r2SCAN ΔSCF on r2SCAN+rVV10 geometries run on α-cristobalite SiO2 (101) with silanol number αOH = 4.9 nm⁻² (single silanols), C atom (in C4H11N2Sb; bonded to 2 H and N) of the adsorbed product of the step O-Sb(NMe2)2* + H → O-Sb(NMe2)(NMeCH2)* + H2 (earlier: Sb(NMe2)3 binds at O-H and loses NMe2 as HNMe2), coverage 0.61 per nm² (remark: not checked against measurements; the product may have lower forms; less sure, as electrons probably drifted into a level that the hole pulls down; about the mean of a spin-split line) finished: core-level C 1s binding-energy shift (relative to C bonded to 3 H and N in gaseous Sb(NMe2)3) = -0.72 eV, final-state (screening) part of the C 1s shift (relative to C bonded to 3 H and N in gaseous Sb(NMe2)3) = -1.40 eV
PBEsol ΔSCF on r2SCAN+rVV10 geometries run on fluorinated monoclinic HfO2(001), with 7.6 bridging F per nm², C atom (bonded to H, 2 C and Hf; one of 5 alike) of intact adsorbed HfCp(NMe2)3, coverage 0.95 per nm² (remark: not checked against measurements; one of several forms of this termination; the surface is metastable, as it has a lower form) finished: core-level C 1s binding-energy shift (relative to C bonded to H, 2 C and Hf in gaseous HfCp(NMe2)3) = 0.12 eV